First-principles data

Calculations on a (110)-oriented antifluorite lithium selenide surface (17.0 Å film) with RPBE yield an electron affinity of 1.51 eV. With DFT (PBEsol), we obtain for orthorhombic Zn3Cd2S4Te (space group Imm2) a mean electron mass of 0.11 m_e. With DFT (PBEsol), we obtain for a (110)-oriented cubic TaWMo2 surface (space group Fm-3m) (9.0 Å film) (remark: doubtful) a density of states within about 0.2 eV of the Fermi level of 0.691 states/eV per atom. Calculations on orthorhombic Ga3P2As (space group Imm2) with RPBE yield a volume of 22.7 Å³/atom. Calculations on a Ga dopant on a Ge site in hexagonal Ge3Si3N8 (space group P-6) (1 in 6) with revPBE (remark: doubtful: it includes the strain energy of another functional's geometry) yield a substitution energy of 0.40 eV. Calculations on a (010)-oriented monoclinic hafnium oxide surface (space group P21/c) (7.7 Å film) with DFT (PBE) (remark: doubtful: it includes the strain energy of another functional's geometry) yield a surface energy of 2.53 J/m2. With DFT (PBEsol), we obtain for a sheet of Hf4S3Te4Se (remark: doubtful: it includes the strain energy of another functional's geometry) an energy of mixing from Hf4S3Se5 and Hf4S3Te5 as such sheets of -0.292 meV/atom. Calculations on the (111) surface plane of gray tin (tin) (3.8 Å film, hydrogen-capped) with r2SCAN meta-GGA yield an electron affinity of 4.20 eV.